When the antipolar Pbca phase of HfO2 with Y and W substituted on 6.25% and 3.12% of the cation sites, respectively (fully relaxed Hf29Y2WO64 supercell, one special quasi-random structure) is calculated with LDA (remark: not checked against measurements), the smallest of the three pseudocubic lattice parameters is 4.963 angstrom, the middle pseudocubic lattice parameter is 5.015 angstrom and the length of the longest pseudocubic cell edge is 5.185 angstrom. We ran PW6B95-D3(BJ)//ωB97X-D3(BJ) on an intermediate along the protonolysis pathway Mo(CH2CHCH2)4(g) + HCl(g) → Mo(CH2CHCH2)3Cl(g) + CH3CHCH2(g) (singlet state, with the old Mo-C and the new H-C as its only reacting bonds) (remark: not checked against measurements) and found that its relative enthalpy at 298 K (vs. separated reactants) is 56.6 kJ/mol. When the Nb(Zn) defect in MgZnO2 (Pmc21) (ordered alloy) is calculated with DD-RSH-CAM (remark: a further charge may be stable), the highest stable defect charge state is 3 e and the lowest charge state that is stable is 0.00 e. We ran r²SCAN+rVV10 on the ligand transfer F* + BCl3 → Cl* + BFCl2, which hands Cl to a top Al atom (originally bonded to 2 O and 2 F) on fluorinated alpha-Al2O3(0001), 10.2 F/nm² (1.37 nm² surface cell) (remark: the starting site has a lower form) and found that its equilibrium length of the newly formed Cl-Al bond in the optimized product structure is 2.06 angstrom.